hexagonal gadolinium oxide (P-3m1); DFT (PBEsol); largest atomic spin magnetic moment 6.759 μ_B
SnCdF6 (R-3), Cd_Sn (q = 0) defect, biaxial ε_∥ = +1.2% on (0001), 32 atoms/cell; DFT (PBE); largest atomic spin magnetic moment 0.283 μ_B
Mo4GaSe8 (F-43m); DFT (PBE); largest atomic spin magnetic moment 0.187 μ_B
CoMg2O4 (Fd-3m); DFT (PBE); largest atomic spin magnetic moment 3.039 μ_B
skutterudite iron triantimonide, Ni_Fe defect, 1 out of 8; DFT (PBEsol); largest atomic spin magnetic moment 0.860 μ_B
B2 iron rhodium; DFT (PBEsol); largest atomic spin magnetic moment 3.144 μ_B [experiment: ordered moment = 3.3 μB (CsCl type, for Fe, antiferromagnetic state, low temperature, near-equiatomic)]
rubidium iron molybdate (RbFeMo2O8) (P-3m1), (10-10)-oriented surface, 14.6-Å-thick slab; DFT (LDA); largest atomic spin magnetic moment 1.214 μ_B
Cr3Ag3Se2STe3 (Cm); DFT (PBEsol); largest atomic spin magnetic moment 2.702 μ_B
TaTiO4 (I41md), (110)-oriented surface, 7.1-Å-thick slab; DFT (PBE); largest atomic spin magnetic moment 0.100 μ_B
ZnNi3O4 (R-3m); DFT (PBEsol); largest atomic spin magnetic moment 1.303 μ_B
ordered W0.75Mo0.25Se2 (Pmm2), v_W (q = 0) defect (site 3 of 3), supercell size: 24 atoms; HSEsol; largest atomic spin magnetic moment 0.000 μ_B
Bi2AlFeO6 (R3); DFT (PBE) (remark: not the ground state); largest atomic spin magnetic moment 4.147 μ_B